[r²SCAN] Ba5Si4 [C2/m]: single-crystal elastic constant C46 = 1.1 GPa
[r²SCAN] V4FePt5 [P4/mmm]: maximum sphere-projected spin moment = 3.26 μ_B